{"formula": "pristine Ru(0001)", "case": "Hf(NO3)4 adsorbed on a full inhibitor layer of (dimethylamino)trimethylsilane (bound by SiMe3(NMe2) → SiC5H14N* + ½ H2; 1.9 per nm²), less one molecule per cell,, 1.57 nm² surface unit cell", "xc": "r2SCAN+rVV10", "shortest distance from the molecule's O to the surface's Ru [Å]": 2.15, "shortest distance from the molecule's N to the surface's Ru [Å]": 2.10, "height of the precursor's Hf above the undisturbed layer's top heavy atom [Å]": -0.2, "net Bader charge of the adsorbed molecule [e]": -1.34}